1. Sc4AsSeS2 (Cmmm): PET-OMAD-S (machine-learned potential) volume 18.4 Å³ per atom
2. CsCoCl3 (P63/mmc), Ag substituting for Co, 1 in 6: DFT (PBEsol) density of states within about 0.4 eV of the Fermi level 0.671 states/eV per atom, spin polarisation near the Fermi level -65.67 %, net spin moment of the cell 15.99 μB, largest spin moment on one atom 2.525 μB
3. LiAlSe2 (Pna21), neutral Se vacancy (site 2 of 2), 32-atom cell, from the pure elements: DFT (PBEsol) defect formation energy 3.17 eV
4. tetragonal CuIn2 (I41/acd, no. 142), neutral copper-on-indium antisite (10-fold site), 24-atom cell: DFT (LDA) density of states within about 0.4 eV of the Fermi level 0.323 states/eV per atom
5. tetragonal Ga2Te5 (I4/m, no. 87): DFT (r2SCAN) lattice constant a 8.145 Å, lattice constant c 6.917 Å [experimental value: a = 7.913, c = 6.848 Å (tetragonal)]
6. monoclinic Sr3RuC4 (010) (C2/m, no. 12), 9.4 Å film: MS-PBEl computed band gap 0.00 eV
7. HfZrTi2S8, sheet: DFT (r2SCAN) lattice constant a 3.559 Å, lattice constant b 12.31 Å, height between the outermost atoms 2.875 Å
8. Ga2Al3BAs6 (Pm), Pb substituting for Ga (site 2 of 2), 1 in 4: optB86b-vdW (remark: doubtful: it includes the strain energy of another functional's geometry) substitution energy 1.83 eV